With r²SCAN, we obtain for Ni<sub>4</sub>Li<sub>3</sub>Ge<sub>4</sub> (space group I-43m, No. 217) an absorption of a small sphere in water (400 to 700 nm) of 17 μm²/μm³ and an absorption of a small sphere in water (700 to 1350 nm) of 8.0 μm²/μm³.

With HSE, we obtain for CuGa2O(SeO3)3 (space group Pmna) a computed least direct gap of 3.40 eV.

Calculations on Ca2Ni3PdP4 (space group P-4m2) with r²SCAN yield a mean Bader charge (Ca) of 1.40 e, a mean Bader charge (Ni) of -0.01 e, a mean Bader charge (Pd) of -0.31 e and a mean Bader charge (P) of -0.61 e.

Calculations on Sn<sub>3</sub>InIr<sub>2</sub>Ca<sub>2</sub> (space group Cm, No. 8) with r²SCAN yield a bulk modulus of 84 GPa.